Simulation summary

iron(II) oxide (FeO) (I4̄m2) by r2SCAN+U => magnetic moment per atom 0.00 μB per atom
FeBiCl₄ (P4/nnc) by r2SCAN => magnetic moment per atom 0.00 μB per atom
Ta₄Ca₃O₁₃ (R3m) by HSE06 => magnetic moment per atom 0.00 μB per atom
Ac₅Sb₄F₃ (C2) by r2SCAN+rVV10 => magnetic moment per atom 0.00 μB per atom
Y3Ni7B2 (Cmmm) by r2SCAN => magnetic moment per atom 0.00 μB per atom
Cd2ZnTe3 (Cc) by r2SCAN+rVV10 => magnetic moment per atom 0.00 μB per atom
BaK₂O₂ (R3̄m) by r2SCAN+D4 => magnetic moment per atom 0.00 μB per atom
AlRh₄VMg₂ (Fd3̄m) by r2SCAN => magnetic moment per atom 0.00 μB per atom
Bi₄CaO₉ (P3̄) by r2SCAN+rVV10 => magnetic moment per atom 0.00 μB per atom
ScCoTe (F4̄3m) by r2SCAN => magnetic moment per atom 0.00 μB per atom
BePt₂ (P3̄m1) by r2SCAN+rVV10 => magnetic moment per atom 0.00 μB per atom
Pt₃W (R3̄m) by r2SCAN => magnetic moment per atom 0.00 μB per atom